DFT results

amorphous Ga-Zn oxide (Ga:Zn = 1:1), O atom (bonded to 1 Ga and 3 Zn at 1.87 to 2.09 Å), defect-free, quenched sample 1; r2SCAN with semicore states (remark: such values missed their lab check; a learned potential made the glass); NQCC C_Q for ¹⁷O: -3.64 MHz
amorphous InGaZnO4 generated with a cooling rate of 270 K/ps, H atom (neighbours Ga at 1.53 Å (which has 3 O); nearest O at 2.58 and 2.63 Å) at an O vacancy holding one H (charge +1; as H on metal; the missing O was bonded to 1 In and 3 Zn; nearest metals Zn at 1.9 Å, Zn at 2.3 Å, In at 2.6 Å, Zn at 2.9 Å and Ga at 3.2 Å); DFT-r2SCAN (remark: such values missed their lab check, which had only other elements; a learned potential made the glass; includes a lasting rearrangement of the glass); quadrupolar coupling C_Q(²H): 0.089 MHz; electric-field-gradient (EFG) asymmetry η: 0.01
isolated neutral Ba–Au atom pair, lowest-lying state found, classical elastic scattering, repulsive part of the interaction, vs. relative kinetic energy; scalar-relativistic Hartree-Fock (remark: not checked against measurements); transport cross section at 100 eV: 5.93 Å²; transport cross section at 300 eV: 3.93 Å²; transport cross section at 1000 eV: 2.32 Å²; transport cross section at 3000 eV: 1.30 Å²
Ge1 Si3 [P-4m2], Li_Si, chemically ordered alloy, 2g lattice site, coordination shell of 2 Si and 2 Ge with mean radius 2.38 Å, atoms exchanged with the pure elemental phases; rev-vdW-DF2 with HSE06 band edges (remark: not checked against measurements); midgap formation energy: 2.31 eV; favoured charge state with the Fermi energy at the middle of the band gap: 0.00 e